Computed values

* Ca2Al2Te5 (P-3m1): rev-vdW-DF2 computed minimum vertical band gap 0.305 eV
* pyrite-type SnO2: revTPSS computed minimum vertical band gap 1.214 eV; vs lab value: SnO2 (P42/mnm): band gap = 3.5 eV (approximate)
* C8H7BrO2 (P-1), pressurized to 8 GPa: DSH computed minimum vertical band gap 3.898 eV
* Na3Ba3As2Bi (P-62m), pressurized to 1.5 GPa: SCAN computed minimum vertical band gap 1.095 eV